At the transition-state theory on optB88-vdW//r2SCAN+rVV10 level, tricarbonyl(2,3-dimethylbutadiene)ruthenium adsorbed on F-terminated amorphous HfO$_2$ (6.7 F nm⁻²) (surface cell area 1.19 nm², p = 10 Pa) (remark: not checked against measurements; one patch of a glass that a learned potential made; the slab has a lower form) shows a log10(equilibrium coverage) of the molecularly adsorbed species at 250 °C, as a fraction of sites and with reactions neglected of -4.1.

At the optB88-vdW//r2SCAN+rVV10 level, H2 adsorbed on TiN(111), with a full layer of O in the places of the next N, and H on one O in three, carrying the product of O-H* + CoCp(CO)2 → O-Co(CO)2* + CpH (0.93 nm² of surface per supercell) (remark: not checked against measurements; includes a rearrangement of the surface; the precursor's own reaction is doubtful) shows an adsorption energy of the intact molecule, negative when bound of -0.23 eV.